Calculated properties

rVV10 predicts that GeSn2S2Se4 (P3m1, No. 156) has a formation energy of -0.28 eV atom⁻¹.